DFT results

Q: What does HSE06 give for a Si dangling bond (backed by three Si, a centre of the Pb family) near the interface of Si(001) surface covered with SiO₂ (0.9 Å into the Si from interface 1, total charge -1, reaction: Si-H + H in a bond of the channel → bare Si + H2) (remark: one path at one site in one model; the bonds that change differ from those named; the reactants have a lower arrangement; this method missed its lab check)?
A: The energy of the initial state relative to the neutral dangling bond alone, H2 in the gas and an electron at the conduction edge of Si is 0.07 eV.